α-Si3N4 (space group P31c), -0.8% uniaxial strain along [11-20] by PET-OMat-S (machine-learned potential) → strain energy 0.681 meV/atom, uniaxial stress (tension positive) -2.620 GPa
Hf2VC3 (space group C2/m, no. 12), +2% uniaxial strain along [010] by PET-OMAD-S (machine-learned potential) → V/N 11.2 A^3/atom